Crystal; System; Theory; Remark; Result
methylated a-SiO2 (SiOCH model) with 2.8 Si-CH3 and 1.4 OH per nm²; inhibitor layer of 1,3-dimethylimidazol-2-ylidene (bound by IMe + H* → C5H9N2*), supercell area of 1.45 nm²; rev-vdW-DF2//r2SCAN+rVV10; "r2SCAN+rVV10 missed its lab check on layers' densities and losses; one more molecule would fit; one patch of a glass that a learned potential made; the slab may have a lower form; this layer may not form"; saturated surface coverage, with filling stopped when sites run out or the energy gain per further molecule is more than 0.7 eV below that of the first 0.7 molecules per nm²
a-Si3N4 surface bearing 4.3 NH2 groups and 4.3 NH groups per nm²; inhibitor layer of ethanol (bound by EtOH → C2H5O* + H*, opening a bond of the surface), supercell area of 1.16 nm²; r2SCAN+rVV10; "this method missed its lab check on layers' densities and losses; one more molecule would fit; one patch of a glass that a learned potential made; sensitive to the site; the slab has a lower form; this layer may not form"; saturated surface coverage, with filling stopped when sites run out or the energy gain per further molecule is more than 1.0 eV below that of the first 1.7 molecules per nm²
bare TiN(100); inhibitor layer of 1-hexyne (bound by BuCCH → C6H9* + ½ H2), 1.78 nm² cell; rev-vdW-DF2//r2SCAN+rVV10; "r2SCAN+rVV10 missed its lab check on layers' densities and losses; its electronic state is in doubt; the full layer is unfavourable at 200 °C and 100 Pa"; saturated surface coverage, with filling stopped when sites run out or the energy gain per further molecule is more than 0.5 eV below that of the first 5.6 molecules per nm²
hydroxylated hexagonal La2O3(0001) (10.0 OH/nm²); inhibitor layer of (dimethylamino)trimethylsilane (bound by SiMe3(NMe2) + H* → SiC3H9* + C2H7N), supercell area of 1.20 nm²; r2SCAN+rVV10; "this method missed its lab check on layers' densities and losses; the slab has a lower form; this layer may not form"; saturated surface coverage, with filling stopped when sites run out or the energy gain per further molecule is more than 0.5 eV below that of the first 2.5 molecules per nm²
bare Ru(0001) surface; inhibitor layer of aniline (bound by aniline → C6H6N* + ½ H2), supercell area of 1.57 nm²; RPBE//r2SCAN+rVV10; r2SCAN+rVV10 missed its lab check on layers' densities and losses; saturated surface coverage, with filling stopped when sites run out or the energy gain per further molecule is more than 2.0 eV below that of the first 2.5 molecules per nm²
a-Al2O3 slab with 7.2 surface OH per nm²; inhibitor layer of hexafluoroacetylacetone (enol) (bound by Hhfac + OH* → C5HO2F6* + H2O), supercell area of 1.11 nm²; optB88-vdW//r2SCAN+rVV10; "r2SCAN+rVV10 missed its lab check on layers' densities and losses; one patch of a glass that a learned potential made; the slab has a lower form"; saturated surface coverage, with filling stopped when sites run out or the energy gain per further molecule is more than 1.0 eV below that of the first 2.7 molecules per nm²
OH-terminated a-WO3 (4.1 OH/nm²) as a model for tungsten native oxide; inhibitor layer of 3-hexyne (bound by hexyne + H* → C6H11*), supercell area of 1.46 nm²; HSE06-D3(BJ)//r2SCAN+rVV10; "r2SCAN+rVV10 missed its lab check on layers' densities and losses; one patch of a glass that a learned potential made"; saturated surface coverage, with filling stopped when sites run out or the energy gain per further molecule is more than 0.5 eV below that of the first 2.0 molecules per nm²
bare Cu(111) surface; inhibitor layer of benzoic acid (bound by PhCOOH → C7H5O2* + ½ H2), supercell area of 1.48 nm²; rev-vdW-DF2//r2SCAN+rVV10; r2SCAN+rVV10 missed its lab check on layers' densities and losses; saturated surface coverage, with filling stopped when sites run out or the energy gain per further molecule is more than 0.6 eV below that of the first 5.4 molecules per nm²
amorphous MoO3 with 4.1 OH per nm² (a model of molybdenum's native oxide); inhibitor layer of acetic acid (bound by AcOH + OH* → C2H3O2* + H2O), 1.46 nm² cell; rev-vdW-DF2//r2SCAN+rVV10; "r2SCAN+rVV10 missed its lab check on layers' densities and losses; one patch of a glass that a learned potential made; the full layer is unfavourable at 200 °C and 100 Pa"; saturated surface coverage, with filling stopped when sites run out or the energy gain per further molecule is more than 0.6 eV below that of the first 3.4 molecules per nm²
a-HfO2 slab with 6.7 surface OH per nm²; inhibitor layer of HCOOH (bound by HCOOH + OH* → CHO2* + H2O), supercell area of 1.19 nm²; HSE06-D3(BJ)//r2SCAN+rVV10; "r2SCAN+rVV10 missed its lab check on layers' densities and losses; one patch of a glass that a learned potential made"; saturated surface coverage, with filling stopped when sites run out or the energy gain per further molecule is more than 1.0 eV below that of the first 6.7 molecules per nm²
bare W(110) surface; inhibitor layer of p-toluidine (bound by toluidine → C7H8N* + ½ H2), supercell area of 1.48 nm²; optB88-vdW//r2SCAN+rVV10; r2SCAN+rVV10 missed its lab check on layers' densities and losses; saturated surface coverage, with filling stopped when sites run out or the energy gain per further molecule is more than 2.0 eV below that of the first 2.0 molecules per nm²
bare Mo(110) surface; inhibitor layer of 1,3-dimethylimidazol-2-ylidene (bound by IMe → C5H7N2* + ½ H2), supercell area of 1.54 nm²; rev-vdW-DF2//r2SCAN+rVV10; r2SCAN+rVV10 missed its lab check on layers' densities and losses; saturated surface coverage, with filling stopped when sites run out or the energy gain per further molecule is more than 2.0 eV below that of the first 2.6 molecules per nm²
native oxide of Co metal (wurtzite CoO(0001) model, 5.7 bridging OH groups per nm²); inhibitor layer of butylphosphonic acid (bound by BuPO3H2 → PC4H10O3* + H*), supercell area of 1.40 nm²; HSE06-D3(BJ)//r2SCAN+rVV10; "r2SCAN+rVV10 missed its lab check on layers' densities and losses; some protons have moved"; saturated surface coverage, with filling stopped when sites run out or the energy gain per further molecule is more than 1.3 eV below that of the first 2.8 molecules per nm²
hydroxylated m-ZrO2(-111) with 4.5 bridging OH/nm²; inhibitor layer of (dimethylamino)trimethylsilane (bound by SiMe3(NMe2) + H* → SiC3H9* + C2H7N), supercell area of 1.33 nm²; ωB97M-V//r2SCAN+rVV10; r2SCAN+rVV10 missed its lab check on layers' densities and losses; saturated surface coverage, with filling stopped when sites run out or the energy gain per further molecule is more than 0.5 eV below that of the first 3.0 molecules per nm²